First-principles data

r2SCAN+rVV10 predicts that B₂H₆ on an otherwise clean Ni(111) surface (molecular adsorption, coverage 1.20 nm⁻²) (remark: at best metastable, as a reacted form is lower in r2SCAN+rVV10) has a sum of the net atomic Bader charges over the adsorbate of -0.23 e, an adsorption-induced work function change of -0.20 eV and an absolute Hirshfeld spin moment of the adsorbate of 0.04 μB.

r2SCAN+rVV10 predicts that the reaction [C6H6N]* + Ru(tmm)(CO)3 → [C6H6N]Ru(tmm)(CO)2* + CO (Ru(tmm)(CO)3 = tricarbonyl(trimethylenemethane)ruthenium) at a full inhibitor layer of aniline (bound by aniline + OH* → C6H6N* + H2O; 2.3 per nm²), less one molecule per cell, on hydroxylated m-ZrO₂(-111) slab carrying 4.5 bridging OH per nm² (in-plane cell area 1.33 nm²) (remark: not checked against measurements) has an adsorbed-product state energy with respect to the isolated reactants of 0.57 eV.

PBEsol predicts that the step along [001] on the (110) surface of Ta [Im-3m] (unreconstructed, one layer high, from the vicinal (320) surface with terraces 11.6 Å wide, for the Ta atom with 8 neighbours within 3.41 Å) has an outward displacement from the bulk position normal to the vicinal surface of -0.28 Å, an average change from bulk in the lengths of bonds to neighboring atoms of -3.4 % and a mean energy of the filled d states (EF set to zero) of -1.55 eV.

binary-encounter-Bethe (BEB) theory on Hartree-Fock orbitals with an ωB97M-V threshold gives gaseous AlMe(acac) (name: (acetylacetonato)(methyl)aluminium) (remark: not checked against measurements) a total electron-impact ionization cross section at 8 eV of 0.724 Å², a total electron-impact ionization cross section at 10 eV of 1.31 Å², a total electron-impact ionization cross section at 12 eV of 2.10 Å², a total electron-impact ionization cross section at 15 eV of 3.61 Å², a total electron-impact ionization cross section at 20 eV of 7.34 Å² and a total electron-impact ionization cross section at 30 eV of 13.2 Å².

HSE06 (partly with r2SCAN force constants) + T-matrix and Boltzmann transport predicts that O_{N} in GaN (N_defect = 1e20 cm^-3, charge state +1, free-carrier scattering omitted) (remark: the same calculation in r2SCAN missed its lab check on dopants that give free carriers) has a ⟨τph-def⁻¹⟩ at 1 THz (mass difference only) of 3.4e-05 ns⁻¹, a ⟨τph-def⁻¹⟩ at 1.5 THz (mass difference only) of 0.00017 ns⁻¹, a ⟨τph-def⁻¹⟩ at 2 THz (mass difference only) of 0.00053 ns⁻¹, a ⟨τph-def⁻¹⟩ at 3 THz (mass difference only) of 0.0026 ns⁻¹, a ⟨τph-def⁻¹⟩ at 4 THz (mass difference only) of 0.0095 ns⁻¹ and a ⟨τph-def⁻¹⟩ at 6 THz (mass difference only) of 0.016 ns⁻¹.

rev-vdW-DF2 predicts that an ordered monolayer of the phosphonic acid C12H27O3P (R-PO(OH)2 → RPO3H* + H*, R = dodecyl, H* on a surface anion) on bare wurtzite ZnO(10-10) (2.98 molecules per nm², 1 per cell) (remark: this kind of calculation missed its lab check; such tilts were far too large; protons moved, so the layer isn't quite the equation's product) has a tilt angle of the tails relative to the surface normal of 56 deg.

rev-vdW-DF2 gives the reaction Al(CH3)3Cl* → Al(CH3)2Cl* + CH3* on Al/Co-terminated CoAl(110) (remark: this method missed its lab check; no saddle, as the path falls straight to the products; further bonds break past the saddle) a top of the proposed energy profile, referenced to the adsorbed reactant of 0.28 eV.

HSE06 ΔSCF on r2SCAN geometries gives an In atom (neighbours O at 2.07, 2.12, 2.16 and 2.28 Å; H at 1.92 Å; nearest metal Ga at 3.11 Å; 1.92 Å from the defect) at an O vacancy holding one H (charge +1; as H on metal; the missing O was bonded to 2 In and 2 Zn; nearest metals In at 1.9 Å, In at 2.4 Å, Zn at 2.8 Å, Zn at 2.8 Å and Zn at 3.0 Å) in non-crystalline InGaZnO₄ formed by cooling at 270 kelvin per picosecond (remark: not checked against measurements; a learned potential made the glass; without the cell's charged background, about 0.2 eV higher per unit of positive charge) a ΔBE(In 3d) relative to the In mean in the defect-free film of 0.42 eV.

PBEsol ΔSCF on r2SCAN geometries gives the (Sn_{Hf} + Oᵢ) complex in monoclinic HfO₂ [P2₁/c] (charge +2, atom: Sn with 7 O at 2.04 to 2.44 Å, part of the defect) (remark: such values missed their lab check, which had only other elements) a Sn 3d core-level shift with respect to Sn_Hf in the 0 charge state of 0.65 eV.

r2SCAN+rVV10 predicts that a surface O atom (bonded to Si, and to Si of the adsorbate; 0.4 Å below the adsorbate-free surface's top heavy atom) beside the adsorbed product of the step O-H* + SiMe3(NC4H8) → O-SiMe2(NC4H8)* + CH4 on a-SiO₂ functionalized with OH at 4.1 groups/nm² (adsorption density 0.69 nm⁻²) (remark: one small patch, and a learned potential made the glass; the surface is metastable, as it has a lower form; the product may have lower forms) has an oxygen–silicon bond length of 1.60 Å and an oxygen–silicon bond distance to the adsorbate of 1.64 Å.

RPBE//rev-vdW-DF2 gives Al(C₂H₅)Cl₂_ads → Al(C₂H₅)Cl_ads + Cl_ads on aluminum-terminated RuAl(100) an Ea from the adsorbed reactant of 0.44 eV and an apparent activation energy relative to the gas-phase reactant of -0.87 eV.

r2SCAN+rVV10 predicts that bis(ethylcyclopentadienyl)ruthenium adsorbed on a full inhibitor layer of pyridine (bound by pyridine → C5H4N* + ½ H2; 4.6 per nm²), less one molecule per cell, on Mo(110) (clean surface) (in-plane cell area 1.54 nm²) (remark: not checked against measurements) has an adsorption energy for molecular (undissociated) adsorption, negative if favourable of -0.86 eV.

PBEsol on HSE06 geometries gives the (B_{C} + V_{C}) complex in cubic diamond (C) (charge 0, spin 1/2, about Cs symmetry, nucleus: B with 3 C at 1.55 Å, part of the defect, 2.69 Å from the atom with the most spin) (remark: may be spin-contaminated) a ¹¹B Fermi contact term A_iso of -2.56 MHz, a ¹¹B anisotropic hyperfine constant b (A∥ = a + 2b) of -0.24 MHz, a CQ(¹¹B) of 4.67 MHz and a Voronoi atomic spin population ρ of -0.006 electrons.

vdW-DF2 gives HfBr4 adsorbed on Co(0001), with a full layer of H in fcc hollows (coverage 1.19 per nm², intact) (remark: not checked against measurements) an energy of adsorption, negative when adsorption is favorable of -0.48 eV.

PBE0-D3(BJ) on r2SCAN+rVV10 geometries predicts that the reaction Si-N + H2O → Si-OH + H-N of one molecule with one Si-N bond in a-SiN:H with 20 at.% H (Si₄₄N₆₂H₂₆ model) (a single bond of length 1.74 Å selected for low TS energy, target Si bound to 4 N, departing N bound to 1 H plus 2 Si at 115° and 124° from the bond) (remark: the glass is a bond-switching model; the attacked bond doesn't fully break) has a calculated E_LUMO − E_HOMO at Γ for the TS cell of 5.97 eV and a calculated HOMO–LUMO gap of the product cell at Γ of 6.06 eV.

PBEsol + Boltzmann transport with a constant relaxation time predicts that Sc2Pt [Pnma] (r2SCAN structure, axes b < a < c) (remark: the same calculation in r2SCAN missed its lab check on Hall coefficients for a constant mean free path; so anisotropic that a polycrystal's value can lie far from the mean) has a low-field Hall coefficient R0 for H ∥ a at T = 295 K of -4.30 ×10⁻¹⁰ m³/C, an initial slope dρ_H/dB of the ordinary Hall resistivity for B ∥ b at 295 K (negative if electron-like) of 5.05 ×10⁻¹⁰ m³/C, a low-field ordinary Hall coefficient RH at 295 K for B ∥ c of 0.514 ×10⁻¹⁰ m³/C and an orientationally averaged weak-field ordinary Hall coefficient at 295 K of 0.424 ×10⁻¹⁰ m³/C.